compound & space group & case & expt. & theory & remark & result \\
\hline
KICl2 & C2/c & (001) surface, 17.3 Å film & - & HSE & - & calculated energy band gap 3.5 eV \\
Ru$_{2}$Ni$_{3}$Cu$_{2}$ & R3m, #160 & copper-site silver (Ag$_{Cu}$) (next to 6 Cu and 6 Ni), 12.5% Ag & - & GGA-PBEsol & - & electronic DOS in a window of about ±0.4 eV centered on the Fermi energy 1.234 states/eV per atom; spin polarization around the Fermi energy -10.82 %; net magnetic moment of the simulation cell (spin only) 2.335 μB; largest single-site spin moment (m$_{max}$) 0.346 μB \\
Ru2NiCuAl4 & Pmmm & - & - & PET-OMat-S (machine-learned potential) & - & atomic volume 13 Å^3/atom \\
K$_{3}$BAs$_{2}$ & C2/c, #15 & arsenic-site tellurium (Te$_{As}$), 1 in 8 & - & PET-OMat-S (machine-learned potential) & - & substitutional energy 0.2 eV \\
Pt$_{2}$AgAuGa$_{4}$ & Pm, #6 & - & - & r²SCAN & - & electronic DOS in a window of about ±0.4 eV centered on the Fermi energy 0.258 states/eV per atom; G$_{Hill}$ 40.83 GPa; VRH-averaged elastic modulus E 109.8 GPa; PtAuGa$_{2}$–PtAgGa$_{2}$ mixing energy (Pmc21 endmembers as reference) -3.346 meV/atom; ν$_{H}$ 0.344; longitudinal wave velocity of the polycrystalline aggregate 3.772 km s⁻¹ \\
TiRuSi & Pnma, #62 & - & - & r²SCAN & - & unit-cell edge length a 6.123 Å; length of lattice vector b 3.975 Å; lattice constant c 7.112 Å \\
(11$\bar{2}$0) Y$_{2}$Ni$_{2}$Te surface & P$\bar{6}$m2, #187 & 4.0 Å film & - & GGA-PBEsol & - & electronic DOS in a window of about ±0.2 eV centered on the Fermi energy 0.714 states/eV per atom \\
(110) PdCu$_{2}$Al surface & F$\bar{4}$3m, #216 & 4.2 Å film & - & GGA-PBEsol & - & E$_{vac}$ − E$_{F}$ 4.8 eV \\
Sc$_{2}$GaAl$_{3}$N$_{6}$ & P3m1, #156 & - & - & GGA-PBEsol & - & calculated maximum gap around the Fermi energy 1.014 eV; calculated energy of the lowest unoccupied state relative to the highest occupied state 1.014 eV \\
CuBiSF2 & Cmcm & (100) surface, 5.8 Å film & - & GGA-PBEsol & - & ionisation energy 6.1 eV \\
(001) Sr$_{3}$Pt$_{4}$Ge$_{2}$ surface & C2/m, #12 & 8.5 Å film & - & HSEsol & doubtful: it includes the strain energy of another functional's geometry & γ$_{surf}$ 0.9 J m-2 \\
InAlSe$_{2}$ & R3m, #160 & - & - & r²SCAN & without LO-TO splitting & highest Γ-point phonon frequency 344 cm^-1 \\
InGaSb$_{2}$ & C222, #21 & - & - & r²SCAN & - & unit-cell edge length a 3.240 Å; length of lattice vector b 7.890 Å; lattice constant c 8.008 Å \\
potassium chloride (KCl) & - & - & a = 6.292 Å (298 K), density = 1.98 g/cm³ (cubic, 298 K) & r²SCAN & - & unit-cell edge length a 6.293 Å; density 1.986 g/cm3; average nearest-neighbor distance 3.147 Å; avg. distance from Cl to its 6 NNs 3.147 Å \\
(0001) V$_{4}$Mo$_{3}$ surface & R$\bar{3}$m, #166 & 6.2 Å film & - & GGA-PBEsol & - & electronic DOS in a window of about ±0.2 eV centered on the Fermi energy 1.489 states/eV per atom \\
Al2ScCd & I4/mmm & - & - & PET-OMAD-S (machine-learned potential) & - & atomic volume 18 Å^3/atom \\